[r²SCAN+rVV10] clean AlN(10-10) slab, reaction NH2N(CH3)2(g) → NH2* + N(CH3)2* (dissociative adsorption; NH2 goes to the N atom and N(CH3)2 to the Al atom) at two top atoms that face each other across a trough (bare Al and bare N), 1.23 nm² cell: length of the new N-N bond in the product = 1.49 Å, final-state N–Al bond length (new bond) = 1.86 Å